Calculated properties

crystal, case, functional, remark, result
amorphous Ga-Zn-O with Ga:Zn = 2:1, "Zn atom (neighbours O at 1.92, 1.96, 1.97 and 1.98 Å; nearest metal Ga at 2.87 Å; 4.61 Å from the defect) at an O vacancy (charge +1; the missing O was bonded to 3 Ga; nearest metals Ga at 1.6 Å, Ga at 1.9 Å, Ga at 2.1 Å, Zn at 3.2 Å and Ga at 3.2 Å)", LAK on r2SCAN geometries, not checked against measurements; a learned potential made the glass; the isotropic part lacks core polarization; this form is never the stable one in HSE06, isotropic ⁶⁷Zn hyperfine coupling 9.2 MHz; principal ⁶⁷Zn hyperfine value (smallest in size) 7.7 MHz; principal ⁶⁷Zn hyperfine value (middle in size) 8.3 MHz; principal ⁶⁷Zn hyperfine value (largest in size) 11.7 MHz
bare α-Al2O3(0001), "C atom (in C9H24HfN3; bonded to 3 H and C; 3.2 Å above the adsorbate-free surface's top heavy atom; one of 2 alike) of the adsorbed product of the step Hf(NEtMe)4 → Hf(NEtMe)3* + NEtMe*, coverage 0.73 per nm²", PBEsol ΔSCF on r2SCAN+rVV10 geometries, "its lab check passed, but had no case like this; the product may have lower forms", "core-level C 1s binding energy (from the vacuum level of the adsorbate-free surface, calibrated to one measured line) 289.72 eV"